Simulation summary

| Crystal | Case | Functional | Remark | min. Ta-Mo interatomic distance, d_min [Å] | Bader charge q_B of the Ta impurity [e] | Normal expansion relative to the clean grain boundary [Å] |
|---|---|---|---|---|---|---|
| Ta at the Σ3 CSL twist boundary on the (110) plane of bcc Mo | dopant on Mo site, 2.37 dopant atoms/nm² | DFT (r2SCAN) | the solute's site lies off the boundary plane | 2.73 | 0.62 | 0.04 |